B2GP-PLYP-D3(BJ)//ωB97X-D3(BJ) gives gaseous SiH2(NCMe) (name: (acetonitrile)dihydridosilicon) (remark: not checked against measurements) a vertical ionization energy of 7.21 eV, an adiabatic ionization energy of 6.62 eV, an adiabatic electron affinity (the anion is in loosely held pieces) of 0.58 eV and an anion vertical detachment energy (the anion is in loosely held pieces) of 1.49 eV.

PBEsol on rescaled r2SCAN geometries predicts that the Mo-Cl pair (Mo on Cu's site and Cl on Cu's site) in Cu (space group Fm-3m) (108-site supercell, 3.96 Å apart, on lattice sites 3.57 Å apart, sharing no host neighbours) (remark: the same calculation in r2SCAN missed its lab check on indium's pairs in Cu and Ag) has a binding energy (positive if they attract) of -0.106 eV.

DFT (r2SCAN) gives Mn in an interstitial position (Mn_i) in m-HfO2 (remark: a lower state may be missing) a unpaired electrons (charge +4) of 3, a unpaired electrons (charge +3) of 4, a unpaired electrons (charge +2) of 3, a unpaired electrons (charge 0) of 3, a unpaired electrons (charge -1) of 2 and a unpaired electrons (charge -2) of 1.

DD-RSH-CAM predicts that Y on Al's site in GaAl7N8 (space group Cm) (an ordered alloy, on the 2a site with 4 N neighbours at a mean 1.90 Å) has a transition level above valence band (+1/0) of 0.71 eV and a transition level below conduction band (+1/0) of 5.27 eV.